Calculated properties

Crystal & Symmetry & System & Theory & Remark & Result \\
\hline
MoSi2 & I4/mmm & freestanding [100]-oriented nanowire, 2.04 nm in diameter,, 78 atoms per repeat, as Mo26Si52 & RPBE on rescaled r2SCAN geometries & functionals differ widely on its moments; its moments gain little, and may vanish with more k-points & maximum magnetic moment per atomic site 0.26 Bohr magnetons; algebraically smallest magnetic moment on any atom (largest moment defined as positive) -0.05 Bohr magnetons; signed sum of atomic magnetic moments in the 78-atom cell 0.68 Bohr magnetons \\
TaP & I41md & (001) cleavage, NbAs-type structure, cut between atomic planes 1.90 Å apart, with Ta outermost on one side and P on the other & r2SCAN & r2SCAN probably overstates the clean faces' magnetism & largest local moment μ_max for a cleavage gap opened by 1.4 Å without relaxation 0.35 Bohr magnetons; largest local moment μ_max for a cleavage gap opened by 1.9 Å without relaxation 0.54 Bohr magnetons; largest local moment μ_max for a cleavage gap opened by 2.6 Å without relaxation 0.63 Bohr magnetons; largest local moment μ_max for a cleavage gap opened by 3.6 Å without relaxation 0.66 Bohr magnetons; maximum local magnetic moment at large rigid separation 0.64 Bohr magnetons \\
TaC & Fm-3m & free-standing 0.6 nm diameter [110] nanowire, 8 atoms per repeat, as Ta4C4 & PBEsol on rescaled r2SCAN geometries & - & maximum magnetic moment per atomic site 0.27 Bohr magnetons; algebraically smallest magnetic moment on any atom (largest moment defined as positive) -0.27 Bohr magnetons; signed sum of atomic magnetic moments in the 8-atom cell 0.00 Bohr magnetons \\
NbAs & I41md & free-standing 0.68 nm thick (112) film, 6 atomic layers, unlike faces with the top one Nb-terminated, with 3.2 O atoms/nm² adsorbed in an ordered layer on the top face & r2SCAN & magnetic here, unlike the bulk, perhaps spuriously; functionals differ widely on its moments & maximum magnetic moment per atomic site 0.80 Bohr magnetons; algebraically smallest magnetic moment on any atom (largest moment defined as positive) -0.03 Bohr magnetons; signed sum of atomic magnetic moments in the 13-atom cell 1.62 Bohr magnetons \\
Ti & P63/mmc & freestanding [2-1-10]-oriented nanowire, 0.87 nm in diameter,, 10 atoms per repeat & r2SCAN & magnetic here, unlike the bulk, perhaps spuriously; functionals differ widely on its moments; a lower magnetic state may have been missed & maximum magnetic moment per atomic site 1.03 Bohr magnetons; algebraically smallest magnetic moment on any atom (largest moment defined as positive) -1.03 Bohr magnetons; signed sum of atomic magnetic moments in the 10-atom cell 0.01 Bohr magnetons \\
TiN & Fm-3m & freestanding [110]-oriented nanowire, 1.84 nm in diameter,, 84 atoms per repeat, as Ti42N42 & PBEsol on rescaled r2SCAN geometries & - & maximum magnetic moment per atomic site 0.34 Bohr magnetons; algebraically smallest magnetic moment on any atom (largest moment defined as positive) -0.34 Bohr magnetons; signed sum of atomic magnetic moments in the 84-atom cell 0.42 Bohr magnetons \\